Simulation summary

Formula, Symmetry, Case, Functional, Remark, Result
C40 niobium disilicide, -, (10-11) face, r2SCAN, -, surface energy per unit area 1.94 J m⁻²
Ba24W7SeO48, Fm-3m, -, HSE06, -, calculated electronic band gap 4.14 eV
CdMg2Se3, "Cc, monoclinic", -, "the study of doping limits (r2SCAN+rVV10, against HSE06's band edges)", -, n-type Fermi-level pinning position below the conduction band edge -0.30 eV; p-type doping limit above the VBM 0.25 eV; larger of the n-type and p-type doping limits 0.25 eV
Sr2H3I, "P-3m1, trigonal", -, r2SCAN, -, rigidity modulus 22 GPa; modulus of elasticity 55 GPa
ScTe5, Cmcm, -, HSE06, -, magnetization M 0.00 μ_B/atom
TaV2O6, P42/mnm, -, r2SCAN, -, volumetric mass density 6.64 g/cm^3; formation energy with respect to competing phases 8 meV atom⁻¹; cohesive energy per atom 6.65 eV per atom; DOS(EF) 0.33 per eV per atom
Al3ZrSc12, "P4/mmm, tetragonal", (1 1 4) face, RPBE, "on (114), with the saddle 2.82 eV below the gas", "activation barrier Ea for dissociating gaseous N2 on the surface, calculated with the RPBE functional 0.00 eV"
α-copper(II) iodate, -, -, r2SCAN+U+rVV10, -, rigidity modulus 23 GPa; modulus of elasticity 58 GPa